Calculated properties

Al$_3$RaBa$_2$Si$_3$H$_3$ [R3] | HSE06 | strong-absorption onset (α = 10 μm⁻¹): 1.809 eV | reflectance at 589 nm: 37.28 % | optical constant n at 589 nm: 4.031 | k at 589 nm: 0.630 | optical constant n at 193 nm: 1.184 | k at 193 nm: 2.084
Sr$_2$TeSe$_5$ [Cmm2] | PBEsol | strong-absorption onset (α = 10 μm⁻¹): 1.553 eV | reflectance at 589 nm: 48.24 % | optical constant n at 589 nm: 5.086 | k at 589 nm: 1.506 | optical constant n at 193 nm: 1.546 | k at 193 nm: 1.807
SrGaTaO$_5$ (strontium gallium tantalum oxide) [C2/c] | r2SCAN | strong-absorption onset (α = 10 μm⁻¹): 4.910 eV | reflectance at 589 nm: 11.68 % | optical constant n at 589 nm: 2.038 | k at 589 nm: 0.000 | optical constant n at 193 nm: 1.852 | k at 193 nm: 1.171
B$_2$AsP [P$\bar{4}$m2] | MGGAC | strong-absorption onset (α = 10 μm⁻¹): 4.160 eV | reflectance at 589 nm: 24.66 % | optical constant n at 589 nm: 2.973 | k at 589 nm: 0.007 | optical constant n at 193 nm: 5.039 | k at 193 nm: 3.023
Hg2Mg2BeSe3Te2 [Cm] | PBEsol | strong-absorption onset (α = 10 μm⁻¹): 2.034 eV | reflectance at 589 nm: 30.95 % | optical constant n at 589 nm: 3.417 | k at 589 nm: 0.533 | optical constant n at 193 nm: 1.794 | k at 193 nm: 2.165
ZnCd$_4$S$_5$ (zinc cadmium sulfide) [I$\bar{4}$] | HSE06 | strong-absorption onset (α = 10 μm⁻¹): 3.916 eV | reflectance at 589 nm: 16.48 % | optical constant n at 589 nm: 2.367 | k at 589 nm: 0.002 | optical constant n at 193 nm: 2.820 | k at 193 nm: 1.058
Sb$_4$SiSe$_2$S$_6$ [R3m] | PBEsol | strong-absorption onset (α = 10 μm⁻¹): 1.647 eV | reflectance at 589 nm: 40.93 % | optical constant n at 589 nm: 4.417 | k at 589 nm: 0.753 | optical constant n at 193 nm: 1.260 | k at 193 nm: 1.842
KOsF$_6$ (potassium osmium fluoride) [R$\bar{3}$m] | r²SCANh | strong-absorption onset (α = 10 μm⁻¹): 5.567 eV | reflectance at 589 nm: 5.564 % | optical constant n at 589 nm: 1.617 | k at 589 nm: 0.000 | optical constant n at 193 nm: 1.607 | k at 193 nm: 1.570
Ca2LaRuO6 [R-3] | r2SCAN | strong-absorption onset (α = 10 μm⁻¹): 2.345 eV | reflectance at 589 nm: 23.24 % | optical constant n at 589 nm: 2.858 | k at 589 nm: 0.090 | optical constant n at 193 nm: 2.260 | k at 193 nm: 1.036
InGaS$_3$ (indium gallium sulfide) [Cmc2$_1$] | LDA | strong-absorption onset (α = 10 μm⁻¹): 2.699 eV | reflectance at 589 nm: 27.84 % | optical constant n at 589 nm: 3.226 | k at 589 nm: 0.153 | optical constant n at 193 nm: 2.438 | k at 193 nm: 2.242
Sn$_3$Ca$_{12}$SiO$_4$ [Im$\bar{3}$m] | HSE06 | strong-absorption onset (α = 10 μm⁻¹): 0.650 eV | reflectance at 589 nm: 33.32 % | optical constant n at 589 nm: 2.936 | k at 589 nm: 1.456 | optical constant n at 193 nm: 1.219 | k at 193 nm: 1.579
cubic TaKO$_3$, As at the Ta position, 25% As substitution | LDA | strong-absorption onset (α = 10 μm⁻¹): 3.338 eV | reflectance at 589 nm: 17.25 % | optical constant n at 589 nm: 2.421 | k at 589 nm: 0.000 | optical constant n at 193 nm: 1.181 | k at 193 nm: 0.713